SnBi₂Te₄, nanosheet, on the lattice of GeBi2Te4 by HSE06@PBE → electron affinity 3.8 eV